DFT results

With DFT-PBE, we obtain for the (110) surface of Ba2YTaO6 in Fm-3m (9.0 Å film) an average nearest-neighbor distance of 2.160 Å, a film thickness t from the outermost nuclear positions of 8.564 Å and a smallest interatomic separation of 1.872 Å.